DFT results

- MnFe2CoNi8 in P4/mmm, -4.5% uniaxial strain along [001]: DFT-PBEsol DOS within ~0.4 eV of E_F 0.959 states/eV per atom, spin polarization around the Fermi energy -39.84 %, maximum atom-resolved spin moment 3.130 μ_B
- SeTeZn2 in No. 38: MACE-MPA-0 (machine-learned potential) formation enthalpy -0.36 eV per atom
- SnSb2O6 in R3, +1.5% uniaxial strain along [11-20], other dimensions held: PBE+D3(BJ) average electron effective mass 1.36 m0
- As3F3Ga2In2 in No. 146: DFT (LDA) DOS within ~0.2 eV of E_F 0.208 states/eV per atom
- Ti3Mn3InSb in Amm2: AM05 (remark: doubtful) calculated electronic band gap 0.00 eV
- CN5Ta6 in No. 10: DFT-PBE volume 11.0 Å^3/atom
- AlZr2NbO8 in I-4: DFT-r2SCAN average electron effective mass 1.43 m0
- zinc tin telluride ZnSnTe2 in No. 187: HSE06@PBE (remark: doubtful) calculated electronic band gap 0.78 eV
- Rb2MnF6 (rubidium hexafluoromanganate(IV)) in No. 225, (111) plane strained biaxially by +1.6%, remaining dimensions unchanged: HSEsol magnetic moment 0.33 Bohr magnetons per atom
- CFe2Li2S in No. 99: PW91 calculated electronic band gap 0.00 eV
- Ag-Ni-Al compound Ag2NiAl in No. 156, under an applied pressure of 2.5 GPa: DFT-r2SCAN volume 14.7 Å^3/atom
- zinc tin oxide ZnSn3O4 in No. 99: r2SCAN+D3(BJ) harmonic average of the effective mass of holes over crystal directions 0.844 m0
- WMoS3Te in Imm2: MACE-MPA-0+D3(BJ) (machine-learned potential) formation enthalpy -0.71 eV per atom
- Hf-Zr-Ti-W compound HfZrTi2W8 in No. 156, (0001) plane strained biaxially by +2.4%, remaining dimensions unchanged: DFT-PBE mean distance to the closest neighbouring atom 2.813 Å, shortest Hf–X distance (X in the first shell) 3.147 Å, longest center-to-vertex distance in the Hf coordination polyhedron 3.361 Å
- α-calcium fluoride, biaxial ε_∥ = +1%, (001) plane: DFT-PBEsol strain energy 1.076 meV per atom, average in-plane stress (tensile positive) 1.811 GPa
- CoPdPt2Ni4 in Pmmm: TPSS magnetic moment 0.72 Bohr magnetons per atom